Computed values

Calculations on a complex of a gold substitutional and an interstitial vanadium atom in Si (charge -1, spin 3/2, about C3v symmetry, nucleus: Si with 3 Si at 2.34 to 2.35 Å, 1 Au at 2.46 Å and 1 V at 2.72 Å, 2.72 Å from the atom with the most spin, mean of 3 alike) with HSE06 (remark: sensitive to the k-mesh; the isotropic part lacks core polarization) yield an isotropic ²⁹Si hyperfine coupling a of 24.3 MHz and an axial ²⁹Si hyperfine coupling b (A∥ = a + 2b) of 1.88 MHz.